DFT results

Task: estimate the r2SCAN result for ordered Cd<sub>0.4</sub>Hg<sub>0.4</sub>Zn<sub>0.2</sub>S<sub>0.2</sub>Te<sub>0.8</sub> [Cm, monoclinic].
Answer: electron effective mass 0.05 electron masses

Task: estimate the PBEsol result for ordered Al<sub>0.5</sub>In<sub>1.5</sub>S<sub>2</sub>Se [Cm, monoclinic].
Answer: electron effective mass 0.26 electron masses